Computed values

SnSi4C5 in P3m1, substitutional phosphorus impurity at the carbon site (site 3 of 5), sublattice concentration 1/15 by DFT-PBE → lattice constant a 3.238 Å, lattice constant c 13.26 Å, mean dopant-site bond length (CN = 4) 2.218 Å, relative variation of the volume per atom 3.686 %
CaCl2 in Fm-3m by DFT-PBEsol → lattice constant a 6.624 Å, mass density 2.536 g/cm3, mean nearest-neighbour distance 2.868 Å, smallest interatomic separation 2.868 Å [expt.: CaCl2 (hydrophilite, Pnnm): density = 2.15 g/cm³]
zincblende AlP, substitutional selenium impurity at the phosphorus site, sublattice concentration 1/27 by DFT-r2SCAN → lattice constant a 5.476 Å, mean dopant-site bond length (CN = 4) 2.519 Å, relative variation of the volume per atom 0.154 %
ScZnInO4 in R3m by DFT-PBEsol → lattice constant a 3.392 Å, lattice constant c 26.36 Å, mass density 5.483 g/cm3, mean nearest-neighbour distance 2.025 Å, average distance from In to its 6 nearest neighbors 2.214 Å
TiFe in R-3m by DFT-PBEsol → lattice constant a 4.120 Å, lattice constant c 5.049 Å, mass density 6.960 g/cm3, mean nearest-neighbour distance 2.523 Å, average distance from Ti to its 8 nearest neighbors 2.524 Å [expt.: TiFe (CsCl type, Pm-3m): density = 6.5 g/cm³]
TiS3, two-dimensional structure by DFT-r2SCAN → lattice constant a 3.416 Å, cell length b 5.038 Å, mean nearest-neighbour distance 2.245 Å, geometric thickness (center to center of the outermost atoms) 5.664 Å, average distance from Ti to its 8 nearest neighbors 2.528 Å
In3NPAs in P3m1, Sn substituting for In (next to 1 As and 3 P), 5.56% Sn by DFT-r2SCAN → lattice constant a 4.022 Å, lattice constant c 19.78 Å, mean dopant-site bond length (CN = 4) 2.531 Å, relative variation of the volume per atom 0.649 %
Pb2ZrGeO6 in I4mm by DFT-PBEsol → lattice constant a 5.628 Å, lattice constant c 7.975 Å